Simulation summary

r2SCAN gives As substituting on the Si site at the (211) twin interface in C11b-type WSi₂ (solute on the Si site 2.5 Å away from the interface plane, boundary area of 0.85 nm² per solute atom) (remark: not checked against measurements) a segregation energy relative to a substitutional site in bulk WSi₂ (negative = favorable segregation) of -0.24 eV.